Hf3O [R-3c] was studied in BEEF-vdW, where its average DOS within approximately ±0.2 eV of the Fermi level equals 0.316 states/eV per atom.
SrMgPt2Si2 [P-3m1] was studied in PBEsol, where its average DOS within approximately ±0.2 eV of the Fermi level equals 0.377 states/eV per atom, its Hill-averaged shear modulus GH equals 43.62 GPa, its modulus of elasticity (Hill average) equals 114.0 GPa, its elastic stiffness constant C11 equals 198.7 GPa, its elastic stiffness constant C12 equals 87.57 GPa and its elastic stiffness constant C13 equals 57.90 GPa.
ZrAgAl [No. 187] was studied in TPSS, where its average DOS within approximately ±0.2 eV of the Fermi level equals 0.681 states/eV per atom and its average electron speed at the Fermi level equals 3.651 10⁵ m/s.
Within SG4, In2Ga2NSb3 [No. 8] (P = 3 GPa) is found to have an average DOS within approximately ±0.2 eV of the Fermi level of 0.114 states/eV per atom.
Within MS-B86bl, V3TiRh2 [No. 99] is found to have an average DOS within approximately ±0.2 eV of the Fermi level of 1.220 states/eV per atom.
Within PBEsol, ScTiInAl [No. 139] (in the ZrScInAl lattice) is found to have an average DOS within approximately ±0.2 eV of the Fermi level of 0.777 states/eV per atom, a degree of spin polarisation around EF of -1.61 % and a largest atomic spin magnetic moment of 0.884 μ_B.
Within r²SCAN, Ti6PdAg [Pm-3] is found to have an average DOS within approximately ±0.2 eV of the Fermi level of 1.180 states/eV per atom, a Hill-averaged shear modulus GH of 46.60 GPa, a modulus of elasticity (Hill average) of 125.6 GPa, an elastic stiffness constant C11 of 226.1 GPa, an elastic stiffness constant C12 of 92.62 GPa and an elastic stiffness constant C44 of 36.52 GPa.
Within PBEsol, YRh3Al2 [P6/mmm] (on the lattice of YCu3Al2) is found to have an average DOS within approximately ±0.2 eV of the Fermi level of 0.612 states/eV per atom, a directionally averaged bare plasma frequency of 5.327 eV, a basal-plane Drude plasma energy ħω_p of 3.997 eV, a bare c-axis plasma frequency ωp,c of 7.292 eV, a ρ0λ averaged over transport directions of 9.522 10⁻¹⁶ Ω m² and a basal-plane ρλ of 13.73 10⁻¹⁶ Ω m².
Within HSE06, MnGaO3 [P63/mmc] (on the lattice of NiGaO3) (remark: doubtful: the run may have ended in a false, metastable or unconverged electronic or spin state) is found to have an average DOS within approximately ±0.2 eV of the Fermi level of 0.142 states/eV per atom and a degree of spin polarisation around EF of 100 %.
SrMgCu2Ge2 [No. 164] was studied in PBEsol+D3, where its average DOS within approximately ±0.2 eV of the Fermi level equals 0.409 states/eV per atom.
Within r²SCAN, Lu2B [No. 225] is found to have an average DOS within approximately ±0.2 eV of the Fermi level of 0.435 states/eV per atom and an average electron speed at the Fermi level of 4.639 10⁵ m/s.
Within PBEsol, ZrIn2Ga [No. 139] (P = 1.5 GPa) is found to have an average DOS within approximately ±0.2 eV of the Fermi level of 0.295 states/eV per atom and an average electron speed at the Fermi level of 7.303 10⁵ m/s.